{"compound": "missing O atom near the interface of amorphous La2O3 with amorphous HfO2", "system": "2.3 Å into the amorphous La2O3 from interface 1, at a site bonded to 4 La", "method": "HSE06", "remark": "one site in one model; shallow levels aren't counted; includes a wider rearrangement of the stack; a lower structure may be missing", "stable charge state at the a-La2O3 VBM [e]": 2, "stable charge state with the Fermi level at the conduction band minimum of a-La2O3 [e]": -2}